Task: estimate the CCSD(T)//ωB97X-D3(BJ) result for the metathesis reaction HfH3I + SiH4 → HfH4 + SiH3I in the gas phase (remark: not checked against measurements).
Answer: heat of reaction ΔH at 298 K 135.4 kJ mol⁻¹

Task: estimate the harmonic transition-state theory on optB88-vdW//rev-vdW-DF2 result for RhCl(PF3)2(a) → RhCl(PF3)(a) + PF3(a) on aluminum-precovered rhodium (111) at 11.4 Al nm⁻² (1.57 nm² surface supercell) (remark: the same calculation in rev-vdW-DF2 missed its lab check on clean surfaces' barriers; the surface itself rearranges; the layer rearranges into a lower form than its reference; an adsorbed state may be short-lived; it may split as it lands; counts from the reactant's rearranged layer; the top may be too high, as its layer is in a higher form than the reactant's; the search may have missed a lower arrangement of the layer; may be too fast, as any rise to the separated fragments isn't counted).
Answer: log10 of the forward rate coefficient in s⁻¹ at 200 °C 1.6, log10 of the forward rate coefficient in s⁻¹ at 300 °C 3.6 and log10 of the forward rate coefficient in s⁻¹ at 400 °C 5.1

Q: What does r²SCAN give for Pca2₁ ZrO2 with Ge on 3.12% and Ti on 3.12% of the cation sites (0 GPa, one Zr30GeTiO64 quasirandom supercell, lowest of the unconstrained ferroelectric switching paths found, 32 formula units) (remark: not checked against measurements)?
A: The energy barrier for polarization reversal is 10.3 meV per formula unit.

Task: estimate the RPBE//r²SCAN+rVV10 result for the reaction Si2H6(g) → SiH3* + SiH3* (dissociative adsorption) at two atoms of one trimer (bare As and bare As) on clean InAs(111)B(2×2) slab (surface cell area 1.92 nm²) (remark: not checked against measurements).
Answer: adsorption energy of the reactant before it reacts (negative values mean binding) 0.37 eV and reaction energy ΔE, separated reactants → product 0.34 eV

Q: What does r²SCAN with HSE06 band edges give for Fe at an interstitial site in cubic CdS (space group F-43m, #216) (remark: a lower state may be missing; less sure for a partly filled d or f shell; an unsure finite-size correction)?
A: The (3+/2+) thermodynamic transition level above the valence band edge is 0.34 eV and the (3+/2+) thermodynamic transition level below the conduction band edge is 1.77 eV.

Q: What does optB88-vdW//rev-vdW-DF2 give for the reaction of adsorbed cyclo[CCHCHCHCH] with adsorbed O to adsorbed cyclo[CCCHCHCH] and OH on Ir(100) (remark: the same calculation in rev-vdW-DF2 missed its lab check)?
A: The E_TS − E_IS, with the reactants adsorbed separately as the initial state is 1.10 eV.

Task: estimate the r²SCAN result for the F-O pair (F off-centre on a vacant Si site and O off-centre on a vacant Ni site) in NiSi (space group Pnma, #62) (MnP type structure, 96-site supercell, 4.93 Å apart, on lattice sites 3.75 Å apart, sharing no host neighbours, F beside 3 Ni, O beside 3 Si).
Answer: V_rel(pair) − ΣV_rel(isolated defects) 0.4 Å³, maximum host-atom displacement 0.35 Å, Bader charge on F -0.74 e, shortest F-Ni interatomic distance 2.01 Å, offset Δr(F) from the lattice site 0.65 Å and Bader charge on O -1.73 e

Q: What does transition-state theory on rev-vdW-DF2//r²SCAN+rVV10 give for the reaction O-H* + SiMeCl3 → O-SiMeCl2* + HCl (first ligand exchange) on hydroxylated α-phase Al2O3(0001) at 15.3 bridging OH per nm² (1.37 nm² surface cell) (remark: r2SCAN+rVV10 missed its lab check on barriers)?
A: The base-10 log of the elementary-step rate constant, in s⁻¹, from the adsorbed initial state at 300 °C is 3.5 and the base-10 log of the elementary-step rate constant, in s⁻¹, from the adsorbed initial state at 400 °C is 4.8.

Task: estimate the rev-vdW-DF2 result for the band of the Hf-O stretch of OH bonded to two Hf (mixed with the Hf-F stretch of F bonded to Hf and W; the higher in wavenumber of 2 such; one mode per cell) at the reacting site after the step O-H* + WF6 → O-WF5* + HF on hydroxylated monoclinic HfO2(-111), with 2.3 terminal OH and 2.3 bridging OH per nm² (1.3 nm² cell) (remark: such values missed their lab check in r2SCAN+rVV10; other bonds also changed, which the equation doesn't show; the product may have lower forms; less sure, as it couples to atoms that were held).
Answer: harmonic vibrational wavenumber ν̃ 496 1/cm

Task: estimate the HSE result for a pair made of F incorporated on the O sublattice and La incorporated on the Zr sublattice in zircon-type ZrSiO4 (charge -1, spin 1/2, about Cs symmetry, nucleus: O with 1 Si at 1.60 Å, 1 Zr at 2.19 Å and 1 La at 2.32 Å, 2.19 Å from the atom with the most spin) (remark: this charge is never the stable one).
Answer: ¹⁷O principal hyperfine coupling constant (smallest in magnitude) 1.10 MHz, ¹⁷O HFC principal value A_ii (second largest in magnitude) 2.78 MHz, ¹⁷O principal hyperfine coupling constant (largest in magnitude) 2.97 MHz and core-polarization contribution to the ¹⁷O isotropic hyperfine coupling constant -0.23 MHz

Task: estimate the optB88-vdW//rev-vdW-DF2 result for SiH3SiH2 on Si-terminated Mo5Si3(110) (remark: the same calculation in rev-vdW-DF2 missed its lab check).
Answer: formation energy referenced to gas-phase SiH4 and H2 -1.18 eV

Task: estimate the LAK ΔSCF on r²SCAN geometries result for an O atom (bonded to 1 Si at 1.61 Å and 1 Ti at 1.89 Å with an angle of 116°; 4.2 Å from the defect's centre; 1.9 Å into the amorphous SiO2 from the electrode's outer plane) at La on Si's site (2.9 Å into the amorphous SiO2 from the electrode's outer plane) in a stack of amorphous SiO2 layer between (001)-oriented TiN electrodes with an additional 1.7 oxygen atoms per square nanometre (remark: atoms' shifts narrowly missed their lab check; one small model of the interface; atoms move off their sites; the oxide's binding energies are probably too high).
Answer: O 1s BE (vs. E_F, calibrated to one measured line) 530.23 eV

Task: estimate the r²SCAN+rVV10 result for the band of the Si-O stretch of OH bonded to Si (the lower in wavenumber of 2 such; 3 modes per cell) at the reacting site after the step O-H* + Hf(NMe2)4 → O-Hf(NMe2)3* + HNMe2 on (0001) face of 4H-SiC with each surface silicon capped by a single OH group (1.0 nm² supercell) (remark: not checked against measurements; an idealized termination; the product may have lower forms).
Answer: IR intensity per cell with the field normal to the surface 55 km/mol

Q: What does r²SCAN ΔSCF on r²SCAN+rVV10 geometries give for a surface Ta atom (bonded to 3 N, and to N of the adsorbate; 0.1 Å above the adsorbate-free surface's top heavy atom) beside reacted SiMe2(NMe2)2 (split into C4H12NSi (on Ta) and C2H6N (on Ta)) on bare θ-TaN(0001), ending in Ta (at a coverage of 1.12/nm²) (remark: its lab check passed, but had no case like this; the surface is metastable, as it has a lower form; its calibration, in a metal, may not carry over; other products may be lower)?
A: The Ta 4f7/2 binding energy (referenced to the Fermi level, calibrated to one measured line) is 22.73 eV.

Q: What does HSE06 ΔSCF on r²SCAN+rVV10 geometries give for a surface Ga atom (bonded to 3 O, and to O of the adsorbate; 0.4 Å below the adsorbate-free surface's top heavy atom) beside intact adsorbed acetic acid on bare (010) β-Ga2O3 (at a coverage of 0.73/nm²) (remark: its lab check passed, but had no case like this; the surface is metastable, as it has a lower form; its calibration, in a metal, may not carry over; at best metastable, as a reacted form is lower; a bond of the surface opens)?
A: The Ga 2p3/2 binding energy (referenced to the vacuum level of the adsorbate-free surface, calibrated to one measured line) is 1123.45 eV.

Task: estimate the B3LYP-D4/C-PCM result for the intermediate state in Si-O bond cleavage by HF2⁻(aq) in SiO2 represented by the cluster Si(OH)3-OSiH3 (6 further explicit waters, etchant at 1 mol/L, associative path; at this point: adduct).
Answer: Si–O distance to the leaving group 1.763 Å, interatomic distance between Si and F in the new bond 1.722 Å and angle of the new bond relative to the bond to the leaving group 178 degrees

Q: What does HSE06-D3(BJ)//r²SCAN+rVV10 give for the reaction (O)2AlCl* + H2O → (O)2Al(OH)* + HCl (co-reactant's ligand exchange; following O-H* + AlCl3 → O-AlCl2* + HCl and then O-H* + O-AlCl2* → (O)2AlCl* + HCl; the grafted Al is bonded to two O and one OH of the surface) on amorphous SiO2 with a surface OH density of 4.1 nm⁻² (1.45 nm² surface cell) (remark: one patch of a glass that a learned potential made)?
A: The calculated energy gap of the unreacted thin slab including surface states is 6.75 eV, the vacuum-aligned highest occupied eigenvalue of the initial slab is -8.94 eV, the position of the initial slab's lowest empty electronic state relative to E_vac is -2.19 eV, the calculated band gap of the thin slab after the reaction step (surface states included, any gas-phase product removed) is 7.20 eV, the slab HOMO energy vs. vacuum after reaction (any gas-phase product removed) is -9.23 eV and the slab LUMO energy relative to vacuum after the reaction step (any gaseous product removed) is -2.03 eV.

Task: estimate the HSE06 on r²SCAN+rVV10 geometries result for wurtzite GaN co-doped with Mg (8.33% of cation sites) and Zr (8.33% of cation sites) ((0001) film, biaxial strain ε = -2%, one Ga40Mg4Zr4N48 quasirandom cell, lowest-lying unconstrained +P to −P path found, 48 f.u.) (remark: not checked against measurements).
Answer: energy barrier for polarization reversal 101.8 meV per formula unit

Q: What does harmonic transition-state theory on RPBE//rev-vdW-DF2 give for the CH3OH* → CH3O* + H* step on ruthenium(10-15) carrying 2.4 preadsorbed N,N'-dimethylacetamidinate (Me-amd) ligands per nm² (1.69 nm² cell, Me-amd: N,N'-dimethylacetamidinate) (remark: any barrier to entering the layer is left out)?
A: The common logarithm of the reaction probability per surface collision from the gas phase at 300 °C, layer blocking not included is -11.0.

Q: What does PBE0-D3(BJ)//ωB97X-D3(BJ) give for the gas-phase dissociative ionization e⁻ + BH(iPr)2 → BH(iPr) + iPr⁺ + 2 e⁻ (remark: not checked against measurements)?
A: The thermochemical threshold at 0 K is 11.34 eV.

Task: estimate the HSE06 ΔSCF on r²SCAN geometries result for a pair made of Si incorporated on the Ge sublattice and Y incorporated on the Ge sublattice in quartz-type GeO2 (charge -1, atom: O with 1 Si at 1.58 Å and 1 Y at 2.10 Å, 1.6 Å from the defect) (remark: such values missed their lab check).
Answer: ΔE_B(O 1s) relative to the perfect crystal -2.24 eV

Q: What does ωB97M-V/SMD//B3LYP-D4 give for the first transition state, in aqueous solution, for Si-O bond cleavage in the low-k SiOCH model cluster Si(CH3)2(OH)-OSi(OH)3 by HF2⁻ (3 further explicit waters, etchant at 1 mol/L, associative path; at this point: Si-F forms)?
A: The Wiberg index of the scissile Si–O bond to the leaving group is 0.73, the intrinsic atomic orbital partial charge on the central silicon atom is 1.70 e, the partial charge on the leaving oxygen from intrinsic atomic orbital analysis is -1.00 e and the Si-F Wiberg bond order (forming bond) is 0.19.

Task: estimate the HSE result for a dangling bond on a Ge atom back-bonded to two Ge and one Si, near the interface between SiO2 and unstrained Si0.25Ge0.75(001) (0.5 Å into the Si0.25Ge0.75 from interface 2, total charge 0, reaction: Ge• + H2O → Ge-OH + H) (remark: one path at one site in one model; the released atom ends up bonded, not free; an end point may not be fully relaxed; the path dips below its end; not checked against measurements).
Answer: final-state energy relative to the isolated neutral dangling bond and gas-phase H2O 1.55 eV

Q: What does HSE06 on r²SCAN geometries give for an O atom (bonded to 2 In and 2 Ga; 3.44 Å from the defect) at an O vacancy holding one H (charge -1; as H on metal; the missing O was bonded to 3 In and 1 Ga; nearest metals In at 1.9 Å, Ga at 2.1 Å, In at 2.1 Å, In at 2.6 Å and In at 3.3 Å) in a-In-Ga-O (cation ratio In:Ga = 2:1) (remark: such values missed their lab check; a learned potential made the glass; the structure isn't a minimum in HSE06; it may ionize in a larger cell; metals trap two of the electrons, and in HSE06 such forms are almost never as stable as charge +1)?
A: The nuclear quadrupole coupling constant C_Q of ¹⁷O is 5.12 MHz.